* clean 2×1-reconstructed Si(001) surface, band of the symmetric Si-Cl stretch of Cl bonded to Si (mixed with the motion of the slab's own bonds; Si-Si stretch of Si bonded to three Cl and Si; one mode per cell) at the reacting site after the step SiHCl3(g) → SiCl3* + H* (at the two atoms of one dimer (bare Si and bare Si)), simulation cell of 2.4 nm²: r2SCAN+rVV10 (remark: the product may have lower forms) mean length of the stretching bonds 2.050 Å, Cartesian force constant between the bond's two atoms (along the bond) 14.4 eV/Å²
* β-Si3N4(0001) surface terminated with 6.0 NH2 and 6.0 NH per nm², band of the antisymmetric Mo-F stretch of F bonded to Mo (2 modes per cell) at the reacting site after the step N-MoF5* + N2H4 → N-MoF4(NHNH2)* + HF (earlier: MoF6 binds at N-H and loses F as HF; one surface proton had also moved), simulation cell of 1.5 nm²: DFT (PBEsol) (remark: the product may have lower forms) mean length of the stretching bonds 1.961 Å
* amorphous SiO2 with 4.1 OH/nm², band of the Mo-Cl stretch of Cl bonded to Mo (mixed with the skeletal bend at Mo bonded to three Cl and two O; one mode per cell) at the reacting site after the step O-H* + O-MoCl4* → (O)2MoCl3* + HCl (earlier: MoCl5 binds at O-H and loses Cl as HCl), simulation cell of 1.5 nm²: rev-vdW-DF2 (remark: one small patch, and a learned potential made the glass; the product may have lower forms) mean length of the stretching bonds 2.298 Å
* GaN(0001), with three Cl for every four top Ga atoms, band of the Ga-Cl stretch of Cl bonded to Ga (mixed with the motion of the slab's own bonds; 3 modes per cell), 1.0 nm² cell: rev-vdW-DF2 (remark: the slab has an unscreened polarization field) mean length of the stretching bonds 2.187 Å
* pristine Ru(0001), band of the symmetric C-H stretch of CH3 bonded to C (one mode per cell) at the reacting site after the step EtSH → SEt* + H* (EtSH dissociates at a bond to H), simulation cell of 1.0 nm²: r2SCAN+rVV10 (remark: the product may have lower forms) mean length of the stretching bonds 1.093 Å, Cartesian force constant between the bond's two atoms (along the bond) 29.9 eV/Å²
* AlN(10-10), with one NH2 on each top Al and one H on each top N, band of the Al-N stretch of NH2 bonded to Al (mixed with the motion of the slab's own bonds; one mode per cell) at the reacting site after the step N-H* + Hf(NEtMe)4 → N-Hf(NEtMe)3* + HNEtMe, 0.9 nm² cell: r2SCAN+rVV10 (remark: the product may have lower forms) mean length of the stretching bonds 1.825 Å
* Ge(100)-(2×1), with one H on each dimer atom, band of the symmetric C-H stretch of CH3 bonded to C (3 modes per cell) at the reacting site after the step Ge-H* + Hf(NEtMe)4 → Ge-Hf(NEtMe)3* + HNEtMe, 1.3 nm² cell: rev-vdW-DF2 (remark: the product may have lower forms) mean length of the stretching bonds 1.102 Å
* hydroxylated monoclinic HfO2(-111) with terminal and bridging OH densities of 2.3 and 2.3 nm⁻² respectively, band of the O-H stretch of OH bonded to two Hf (one mode per cell) at the reacting site after the step O-H* + HfCl4 → O-HfCl3* + HCl, simulation cell of 1.3 nm²: DFT (PBEsol) (remark: the product may have lower forms) mean length of the stretching bonds 0.974 Å